Computed values

TlPb3Se3F (space group P3m1, #156), element: Pb / r2SCAN, initial state alone / mean Pb 4f7/2 core-electron binding energy (CEBE) neglecting final-state effects 136.72 eV / site-to-site spread (max − min) of Pb 4f7/2 binding energies in the initial-state approximation 0.07 eV